{"compound": "In-site-doped In2O3 (Ia-3) with [Hf]/([Hf] + [In]) = 1.56% (4.8×10²⁰ cm⁻³)", "system": "periodic array of neutral dopants, site beside 6 O, at the undoped r2SCAN lattice, a competing form, moved to the site beside 6 O, site symmetry -3", "method": "r²SCAN", "remark": "not checked against measurements", "energy relative to the preferred form with site symmetry 2 [eV]": 0.15, "average distance from Hf to its nearest neighbors [Å]": 2.093, "displacement Δr of Hf relative to the host lattice site [Å]": 0.00}